Computed values

At the PBE0 level, BiBa<sub>2</sub>Rb<sub>2</sub>Sb (space group P-4m2, no. 115) shows a lowest zone-center optical phonon frequency (negative if imaginary) of 25.48 cm⁻¹. According to PET-MAD-S 1.6 (machine-learned potential), ZrHf<sub>2</sub>N<sub>2</sub> (space group R3m, no. 160) has a lowest zone-center optical phonon frequency (negative if imaginary) of 74.24 cm⁻¹. At the r2SCAN level, NiCu4 (space group I4/m) (-2.4% biaxial strain in the (001) plane) shows a lowest zone-center optical phonon frequency (negative if imaginary) of 176.0 cm⁻¹. At the HSE06 level, Pd<sub>2</sub>Co<sub>3</sub>La (space group Cmmm, no. 65) ([010] axis strained uniaxially by -3%) (remark: doubtful: the cells may be in different spin or electronic states, so their differences needn't come from the stated change) shows a lowest zone-center optical phonon frequency (negative if imaginary) of -205.7 cm⁻¹. At the HSE06+D3(BJ) level, TaHf<sub>2</sub>Se<sub>4</sub>Te<sub>2</sub> (space group P3m1, no. 156) shows a lowest zone-center optical phonon frequency (negative if imaginary) of 24.55 cm⁻¹. At the MACE-MPA-0 (machine-learned potential) level, Sc<sub>3</sub>GeSe<sub>2</sub> (space group Immm, no. 71) ([100] axis strained uniaxially by +3%) shows a lowest zone-center optical phonon frequency (negative if imaginary) of 95.73 cm⁻¹. At the PBEsol level, AlPS<sub>3</sub>Se (space group P1, no. 1) (under biaxial strain of +1.6% in the (001) plane, other dimensions fixed) shows a lowest zone-center optical phonon frequency (negative if imaginary) of 73.05 cm⁻¹, an orientationally averaged electronic relative permittivity ε<sub>r</sub>,∞ of 5.659 and a long-wavelength refractive index n<sub>∞</sub> averaged over polarisation directions of 2.379. According to LDA, β-AlCo (shear strain of +4.5% between the [001] and [110] directions) has a lowest zone-center optical phonon frequency (negative if imaginary) of 318.4 cm⁻¹. At the HSE06 level, BiSc<sub>2</sub>NaO<sub>6</sub> (space group R3, no. 146) shows a lowest zone-center optical phonon frequency (negative if imaginary) of 145.2 cm⁻¹. According to PET-MAD-S 1.6 (machine-learned potential), ordered Rb<sub>1.5</sub>K<sub>0.5</sub>Te (space group P-4m2, no. 115) has a lowest zone-center optical phonon frequency (negative if imaginary) of 46.29 cm⁻¹. According to r2SCAN+D3(BJ)-ATM, MgB<sub>2</sub>C<sub>2</sub> (space group Pnnm, no. 58) (shear strain of +5.4% between the [010] and [001] directions) has a lowest zone-center optical phonon frequency (negative if imaginary) of 152.8 cm⁻¹, an orientationally averaged electronic relative permittivity ε<sub>r</sub>,∞ of 7.728 and a long-wavelength refractive index n<sub>∞</sub> averaged over polarisation directions of 2.780. According to EAM (force field), Pt<sub>5</sub>W (space group P-62m, no. 189) ([1-100] axis strained uniaxially by +3%) has a lowest zone-center optical phonon frequency (negative if imaginary) of 46.16 cm⁻¹. At the r2SCAN level, ordered HfSi<sub>0.5</sub>Ge<sub>0.5</sub>O<sub>4</sub> (space group I-4m2, no. 119) shows a lowest zone-center optical phonon frequency (negative if imaginary) of 128.5 cm⁻¹. According to rev-vdW-DF2, orthorhombic SiS2 (space group Ibam) (remark: doubtful: it relaxed to a cell whose proportions differ from the given one's by over 8%) has a lowest zone-center optical phonon frequency (negative if imaginary) of 84.82 cm⁻¹. According to PBEsol, 10H-SiC (space group P3m1, no. 156) (+1% strain along the [0001] axis, no transverse cell relaxation) has a lowest zone-center optical phonon frequency (negative if imaginary) of 89.08 cm⁻¹, an orientationally averaged electronic relative permittivity ε<sub>r</sub>,∞ of 7.218, a long-wavelength refractive index n<sub>∞</sub> averaged over polarisation directions of 2.687 and a n<sub>e</sub> − n<sub>o</sub> of 0.065. Measurements on unstrained SiC (moissanite, P63mc) find a refractive index of 2.69 (single crystal) and a size of the birefringence of 0.043 (synthetic). Measurements on unstrained SiC (α) find an electronic permittivity of 6.7 (from n squared). According to PBEsol, hexagonal close-packed Ni has a lowest zone-center optical phonon frequency (negative if imaginary) of 143.4 cm⁻¹.